| Formula | Space group | Method | Remark | Alloy formation enthalpy from the C2/m parent compounds Ba$_2$Cu$_2$O$_3$ and Sr$_2$Cu$_2$O$_3$ [meV/atom] |
|---|---|---|---|---|
| triclinic BaSrCu$_2$O$_3$ | P$\bar{1}$ | optB88-vdW | doubtful: it includes the strain energy of another functional's geometry | 11.86 |